* WN/o-Hf0.5Zr0.5O2/WN stack in short circuit ((111)-oriented Pca2_1 film, N-terminated (0001) electrodes), film thickness 6 cation planes, chemically ordered alloy, NiAs-structured WN strained in-plane to match the film, atomically sharp interfaces, single-domain state, P measured from cubic fluorite: PBEsol on r²SCAN+rVV10 geometries (remark: the same calculation in HSE06 missed its lab check; an electrode reconstructed) electron barrier (interface that the polarization points away from) 1.50 eV, electron barrier (interface that the polarization points toward) 2.05 eV, hole barrier (interface that the polarization points away from) 2.52 eV, hole barrier (interface that the polarization points toward) 1.97 eV
* amorphous In-Zn oxide (In:Zn = 1:3), O atom (bonded to 1 In and 3 Zn at 1.92 to 2.09 Å), defect-free, quenched sample 3: HSE06 on r²SCAN geometries (remark: such values missed their lab check; a learned potential made the glass; the sign means little, as η is near 1) quadrupole coupling C_Q of ¹⁷O -2.34 MHz
* threefold-coordinated Si atom bonded to two Si and one O, close to the SiO2/Si(001) interface, Si side of interface 1, d = 1.3 Å: HISS (remark: one site in one model; shallow levels aren't counted) stable charge with the Fermi level at the VBM of Si 1 e, stable charge with the Fermi level at the CBM of Si 0.00 e
* Al on Hf's site in a stack of monoclinic HfO2(010) between Mo(110) electrodes, 10.4 Å from the electrode's outer plane at interface 1, in the monoclinic HfO2, at a site bonded to 7 O, 9.4×10¹³ per cm²: HSE06 hybrid DFT (remark: one site in one model) charge state at the electrode's Fermi level -1 e, number of Bader electrons that the electrode gains from the defect -0.24, length of the Al atom's shortest bond, to O 1.85 Å, Bader charge of the Al atom 2.59 e
* wurtzite AlN (space group P63mc), Mg on Al's site next to a vacancy of N, in its lowest form at each charge: HSE06 hybrid DFT (remark: not checked against measurements) lowest principal value of the elastic dipole (positive if it expands the crystal) (charge 0) 2.3 eV, middle principal value of the elastic dipole (positive if it expands the crystal) (charge 0) 3.9 eV, highest principal value of the elastic dipole (positive if it expands the crystal) (charge 0) 4.6 eV
* regular B-N bond near the interface of h-BN on monolayer MoS2, 1.8 Å into the h-BN from interface 1, total charge 0, reaction: among the atoms of B-N + H2, a step that breaks H-H and forms B-H and N-H: r²SCAN+rVV10 (remark: one path at one site in one model; a more direct path may be much lower; an end point may not be fully relaxed; may include a change elsewhere in the stack; only H's modes are counted; not checked against measurements) zero-point correction to the forward barrier (with hydrogen) 0.008 eV, zero-point correction to the forward barrier (with deuterium) 0.005 eV, zero-point correction to the reverse barrier (with hydrogen) -0.162 eV, zero-point correction to the reverse barrier (with deuterium) -0.114 eV, zero-point correction to the reaction energy (with hydrogen) 0.169 eV, zero-point correction to the reaction energy (with deuterium) 0.120 eV
* gas-phase reaction BMe2Cl → BMeCl + Me: a collision-limit estimate on r²SCAN-D4//PBE0-D3(BJ) (remark: not checked against measurements) log10 of an upper bound on the high-pressure rate constant in s⁻¹ (200 °C) -25.8, log10 of an upper bound on the high-pressure rate constant in s⁻¹ (300 °C) -18.0, log10 of an upper bound on the high-pressure rate constant in s⁻¹ (400 °C) -12.5
* amorphous Si3N4 with 4.3×10¹⁴ cm⁻² NH2 and 4.3×10¹⁴ cm⁻² NH, benzenethiol adsorbed, 1.16 nm² supercell: transition-state theory on ωB97M-V//r²SCAN+rVV10 (remark: not checked against measurements; one patch of a glass that a learned potential made; the slab has a lower form) Arrhenius activation energy of molecular desorption (250 °C) 0.74 eV, log10 of the rate constant of molecular desorption in s⁻¹ (150 °C) 8.3, log10 of the rate constant of molecular desorption in s⁻¹ (250 °C) 10.0, log10 of the rate constant of molecular desorption in s⁻¹ (350 °C) 11.2, log10 of the rate constant of molecular desorption in s⁻¹ (450 °C) 12.0
* surface step CH3N(CH2)CH3* + O* → CH3N(CH)CH3* + OH* on the (0001) face of ruthenium: harmonic transition-state theory on r²SCAN+rVV10//rev-vdW-DF2 (remark: the same calculation in rev-vdW-DF2 missed its lab check on barriers) log10 of the forward rate constant in s⁻¹ (200 °C, per site at unit coverages) -2.2, log10 of the forward rate constant in s⁻¹ (300 °C, per site at unit coverages) 0.5, log10 of the forward rate constant in s⁻¹ (400 °C, per site at unit coverages) 2.4, log10 of the backward rate constant in s⁻¹ (300 °C, per site at unit coverages) 4.6
* ZnTe (space group F-43m, cubic), coherent twin boundary on (111), ortho-twin, ε∥ = −2% (biaxial): LDA on r²SCAN geometries (remark: not checked against measurements) fault energy 6.6 mJ/m²
* the aqueous cleavage of the Si-O bond of Si(OSiH3)2(OH)-OSiH3 (a cluster model of SiO2) by water (helped by H3PO4), 3 further explicit waters, etchant at 1 mol/L, associative path: LC-ωPBE-D3(BJ)/SMD//B3LYP-D4 (remark: this method missed its lab check) Gibbs energy of the reactant complex relative to the separated reactants (25 °C) 31.7 kJ/mol, Gibbs energy of the first transition state relative to the separated reactants (Si-O forms, 25 °C) 58.2 kJ/mol, Gibbs energy of the intermediate relative to the separated reactants (adduct, 25 °C) 56.2 kJ/mol, Gibbs energy of the second transition state relative to the separated reactants (Si-O breaks and 2 H transfers, 25 °C) 66.3 kJ/mol, Gibbs energy of the product complex relative to the separated reactants (25 °C) 25.8 kJ/mol
* one Se atom on free-standing monolayer h-BN with a divacancy, at the transition state for permeation: r²SCAN+rVV10 (remark: bonds of the sheet break open) computed gap between the filled and empty levels at Γ (in a periodic sheet of 70 atoms) 2.78 eV